crystal	symmetry	case	method	remark	minimum B-P bond length at the B core [Å]	longest B–P bond length in the B dislocation core [Å]	shortest B–B bond in the B dislocation core [Å]	maximum B–B bond length at the B core [Å]
boron phosphide	F-43m	interstitial-type Frank partial dislocation, Burgers vector 1/3⟨111⟩, line along ⟨110⟩, fault plane (111), core structure: 5/7 ring, with every atom fourfold, dipole array with cores 16 Å apart	r²SCAN	not checked against measurements; the cell has little or no gap, so it may not be converged	1.86	2.18	1.86	1.88